Computed values

Calculations on the MgAg₂(001) surface (space group Immm) (8.8 Å slab) with PBE+SOC (remark: doubtful: it includes the strain energy of another functional's geometry) yield a surface energy of 1.12 J/m2.
With CHGNet 0.3.0 (machine-learned potential), we obtain for the dhcp La(0001) surface (6.1 Å slab) a surface energy of 0.43 J/m2.